adsorbate-free MgO(100), band of the O-Si stretch of Si bonded to three C and O (one mode per cell) at the reacting site after the step SiMe3(NMe2) → SiMe3* + NMe2*, 1.4 nm² surface cell; r²SCAN+rVV10 (remark: such values missed their lab check in r2SCAN+rVV10; the product may have lower forms); harmonic wavenumber 741 cm-1; harmonic wavenumber with D in place of H 655 cm-1
AlN(10-10), with one OH on each top Al and one H on each top N, band of the O-H stretch of weakly hydrogen-bonded OH bonded to Al (one mode per cell) at the reacting site after the step O-H* + Hf(NMe2)4 → O-Hf(NMe2)3* + HNMe2, 0.9 nm² cell; r²SCAN+rVV10 (remark: noisy force constants; the product may have lower forms); harmonic wavenumber 3802 cm-1; harmonic wavenumber with D in place of H 2768 cm-1
sphalerite (zinc sulfide), Ag atom occupying a Zn lattice site next to a H interstitial, charge 0, C3v symmetry, local vibrational mode: the highest of 4, mainly a stretch of S-H; r²SCAN; harmonic wavenumber 2336 cm-1; harmonic wavenumber (64-site cell, one k-point) 2338 cm-1; harmonic wavenumber (D in place of the defect's H) 1677 cm-1; harmonic wavenumber (³⁴S in place of ³²S at an S 1.37 Å from the defect's H) 2334 cm-1
wurtzite gallium nitride, P atom occupying a N lattice site next to the Ga self-interstitial, charge +3, Cs symmetry, local vibrational mode: the 3rd highest of 3, in a phonon gap; HSE06 at r²SCAN's lattice (remark: its lab check passed, but had no case like this); harmonic wavenumber 413 cm-1